compound; symmetry; system; method; remark; result
ordered Cd₀.₂Zn₀.₈S₀.₂Se₀.₈; Imm2; -; Stillinger-Weber (force field); -; average volume per atom 23.1 Å³/atom
Zr₃N₂O₃; Cmc2₁; -; r²SCAN; -; CBM effective mass 1.33 m₀
Ti₂NbVS₈; Pmmm; -; LDA; -; net magnetic moment μ 0.00 Bohr magnetons per atom
β-germanium nitride; -; -; GGA-PBE; -; calculated minimum direct energy gap 1.864 eV
ordered Ca₀.₅Sr₀.₅HfO₃; P4/mmm; -; mBJ; -; CBM effective mass 0.62 m₀
Sr₂In₃As₃; P4mm; -; GGA-PBEsol; -; E_form -0.48 eV/atom
AgMg₂GaSe₄; Pmn2₁; -; GGA-PBEsol; -; CBM effective mass 0.14 m₀
Si₃P₄; P6₃/m; at p = 1 GPa; PBE+D3(BJ); -; average volume per atom 21.1 Å³/atom
ordered HgSe₀.₅Te₀.₅; P3m1; in the unit cell of Cd₂SeTe; LDA; -; bulk modulus B_0 59 GPa
K₂SbNbO₆; Pm; shear strain of +4.5% between the [100] and [010] directions; r²SCAN+rVV10; doubtful; directionally averaged hole effective mass (harmonic mean) 1.266 m₀
double perovskite Ca₂FeMoO₆; -; (010)-plane biaxial strain: +3%; SCAN; doubtful; calculated band gap 0.74 eV
tetragonal lead titanate; P4mm; -3.6% (001) biaxial strain, out-of-plane dimension fixed; TPSS; -; calculated minimum direct energy gap 1.972 eV